Calculated properties

Formula  Symmetry  Case  Theory  Workfunction [eV]
Sc3Ge2  P4/mbm  (110) surface  DFT (r2SCAN)  3.92
RuIr2Si2(11-23) surface  P-6m2  -  DFT (r2SCAN)  4.85
LaIr3Ga2(21-31) surface  P6/mmm  -  DFT (r2SCAN)  4.19
CaBi2(150) surface  Cmcm  -  r2SCAN+rVV10  3.70
Pt5ZnP  P4/mmm  (113) surface  DFT (r2SCAN)  5.30
NaCaPt2Ge(101) surface  C2  -  DFT (r2SCAN)  3.67
MoIr2(310) surface  Cmcm  -  DFT (r2SCAN)  4.82
La2GaN(150) surface  Cmcm  -  DFT (r2SCAN)  2.74
Pb5Bi4(13-2) surface  C2/m  -  r2SCAN+rVV10  3.93
Ba3FeNb2O9(0001) surface  P-3m1  -  DFT (r2SCAN)  2.30
TiReSi(10-10) surface  P-62m  -  DFT (r2SCAN)  4.44
YHf3O  Pm-3m  (221) surface  DFT (r2SCAN)  3.47
Nb5Ga4(10-12) surface  P63/mcm  -  DFT (LDA)  4.28
Zr2BN  R-3m  (10-14) surface  DFT (r2SCAN)  3.93
NiRu2Al3(100) surface  Cmmm  without spin polarization  DFT (r2SCAN)  4.78
GdGa3  P63/mmc  (10-10) surface  DFT (r2SCAN)  3.20
SrCuGa(110) surface  P213  -  r2SCAN+rVV10  2.67
Gd2Sb(112) surface  I4/mmm  -  r2SCAN+rVV10  3.45
TiNiSi-type NbOsSi(110) surface  -  -  DFT (r2SCAN)  4.37
ThMgAu2  Fm-3m  (211) surface  DFT (r2SCAN)  3.36
CaNiAl9  P63/mmc  (10-11) surface, no spin  DFT (r2SCAN)  4.17
Heusler Ru2TaGa(100) surface  -  -  r2SCAN+rVV10  3.67
Sr2Pt3(021) surface  Cmce  -  DFT (r2SCAN)  2.18
SrGa2Al2  I4/mmm  (001) surface  DFT (r2SCAN)  2.90